Ge–H bond oxidation in GeH(GeH3)2-H (germanium cluster model) by aqueous Cl2, 3 further explicit waters, etchant at 1 mol/L, one-step oxidation by PBE0-D3(BJ)/SMD//B3LYP-D4 (remark: this method missed its lab check) → product-complex free energy at 25 °C, referenced to the free reactants -278.4 kJ/mol
HF-mediated In–P bond scission in the InP model cluster In(OH)2(H2O)-PH2 in water, 3 further explicit waters, etchant at 1 mol/L, a path on which the metal first binds the new group by ωB97M-V/C-PCM//B3LYP-D4 (remark: this method missed its lab check; includes the metal's uptake of water; the metal may hold too few waters) → product-complex free energy at 25 °C, referenced to the free reactants -16.0 kJ/mol
aqueous cleavage of the Zn-O bond of Zn(OH)(H2O)2-OIn(OH)2(H2O) (a cluster model of an oxide of In, Ga, Zn or Sn, such as IGZO or ITO) by H2O2 (keeping its O-O bond), 3 further explicit waters, etchant at 1 mol/L, a path on which the metal first binds the new group by ωB97M-V/SMD//B3LYP-D4 (remark: this method missed its lab check; includes the metal's uptake of water; the metal may hold too few waters; forms with a further bridge, which can be much lower, were left out) → product-complex free energy at 25 °C, referenced to the free reactants 3.4 kJ/mol
the aqueous cleavage of the Si-N bond of Si(OH)3-NHSiH3 (a cluster model of silicon nitride) by HF2⁻, 4 further explicit waters, etchant at 1 mol/L, associative path by ωB97M-V/C-PCM//B3LYP-D4 (remark: this method missed its lab check) → product-complex free energy at 25 °C, referenced to the free reactants -35.8 kJ/mol
aqueous cleavage of the Zn-O bond of Zn(OH)(H2O)2-OIn(OH)2(H2O) (a cluster model of an oxide of In, Ga, Zn or Sn, such as IGZO or ITO) by acid hydrolysis with H3O⁺, 3 further explicit waters, etchant at 1 mol/L, hydrolysis by PBE0-D3(BJ)/SMD//B3LYP-D4 (remark: this method missed its lab check; includes the metal's uptake of water; the metal may hold too few waters; forms with a further bridge, which can be much lower, were left out) → product-complex free energy at 25 °C, referenced to the free reactants -25.1 kJ/mol
the aqueous cleavage of the Si-N bond of Si(NHSiH3)2(NH2)-NH2 (a cluster model of silicon nitride) by two HF, 3 further explicit waters, etchant at 1 mol/L, its parts already together, associative path by r2SCAN-D4/SMD//B3LYP-D4 (remark: this method missed its lab check) → product-complex free energy at 25 °C, referenced to the free reactants -112.8 kJ/mol
H2O attack and B-N bond breaking in B(NH2)2-NHB(NH2)2 (cluster representing boron nitride), in water, 3 further explicit waters, in pure water, associative path by ωB97M-V/C-PCM//B3LYP-D4 (remark: this method missed its lab check) → product-complex free energy at 25 °C, referenced to the free reactants -7.8 kJ/mol
HF-mediated W–O bond scission in the WO3 model cluster WO2(OH)-OWO2OH in water, 3 further explicit waters, etchant at 1 mol/L, a path on which the metal first binds the new group by r2SCAN-D4/SMD//B3LYP-D4 (remark: this method missed its lab check; includes the metal's uptake of water; the metal may hold too few waters; forms with a further bridge, which can be much lower, were left out) → product-complex free energy at 25 °C, referenced to the free reactants -31.5 kJ/mol
the aqueous cleavage of the Zr-O bond of Zr(OH)3-OSi(OH)3 (a cluster model of a silicate of Zr) by F⁻, 3 further explicit waters, etchant at 1 mol/L, a path on which the metal first binds the new group by PBE0-D3(BJ)/SMD//B3LYP-D4 (remark: this method missed its lab check; includes the metal's uptake of water; the metal may hold too few waters; forms with a further bridge, which can be much lower, were left out) → product-complex free energy at 25 °C, referenced to the free reactants -29.2 kJ/mol
the aqueous cleavage of the Ta-O bond of TaO(OH)2-OTaO(OH)2 (a cluster model of Ta2O5) by H2PO4⁻, 3 further explicit waters, etchant at 1 mol/L, a path on which the metal first binds the new group by ωB97M-V/C-PCM//B3LYP-D4 (remark: this method missed its lab check; includes the metal's uptake of water; the metal may hold too few waters; forms with a further bridge, which can be much lower, were left out) → product-complex free energy at 25 °C, referenced to the free reactants -124.6 kJ/mol
Si-N bond-breaking reaction in wet etching of silicon nitride (modeled as a Si(OH)3-NHSi(OH)3 cluster) by aqueous OH⁻ with N(CH3)4⁺, 3 further explicit waters, etchant at 1 mol/L, its parts already together, associative path by r2SCAN-D4/SMD//B3LYP-D4 (remark: this method missed its lab check) → product-complex free energy at 25 °C, referenced to the free reactants -78.2 kJ/mol
Ge–O bond breaking by H3PO4(aq) in the oxide of SiGe modeled as a Ge(OH)3-OSiH3 cluster, 6 further explicit waters, etchant at 1 mol/L, associative path by LC-ωPBE-D3(BJ)/SMD//B3LYP-D4 (remark: this method missed its lab check) → product-complex free energy at 25 °C, referenced to the free reactants 30.6 kJ/mol
Si-Si bond-breaking attack of OH⁻(aq) on the SiF3-SiH2OH cluster model of silicon, 3 further explicit waters, etchant at 1 mol/L, associative path by r2SCAN-D4/SMD//B3LYP-D4 (remark: this method missed its lab check) → product-complex free energy at 25 °C, referenced to the free reactants -192.9 kJ/mol
Zn(OH)(H2O)2-OIn(OH)2(H2O) cluster (model of an In-, Ga-, Zn- or Sn-based oxide such as IGZO or ITO) undergoing Zn-O bond cleavage by oxalic acid in aqueous solution, 3 further explicit waters, etchant at 1 mol/L, a path on which the metal first binds the new group by ωB97M-V/C-PCM//B3LYP-D4 (remark: this method missed its lab check; includes the metal's uptake of water; the metal may hold too few waters; forms with a further bridge, which can be much lower, were left out) → product-complex free energy at 25 °C, referenced to the free reactants -95.0 kJ/mol
reaction of H2O2 with ScF2(H2O)–OSc(OH)2(H2O) (model compound for Sc2O3) in water that cleaves the Sc–O linkage but not the reagent's O–O bond, 3 further explicit waters, etchant at 1 mol/L, a path on which the metal first binds the new group by LC-ωPBE-D3(BJ)/SMD//B3LYP-D4 (remark: this method missed its lab check; includes the metal's uptake of water; the metal may hold too few waters; forms with a further bridge, which can be much lower, were left out) → product-complex free energy at 25 °C, referenced to the free reactants -57.4 kJ/mol
aqueous cleavage of the Si-O bond of the silicon oxynitride cluster model Si(NH2)(OH)2-OSiH3 by HF with HCl, 3 further explicit waters, etchant at 1 mol/L, its parts already together, associative path by PBE0-D3(BJ)/SMD//B3LYP-D4 (remark: this method missed its lab check) → product-complex free energy at 25 °C, referenced to the free reactants -33.4 kJ/mol